Simulation summary

InSbS4 [No. 10], ε_[010] = -1.5%, uniaxial / r2SCAN+D3(BJ) / average volume per atom 22.8 A^3/atom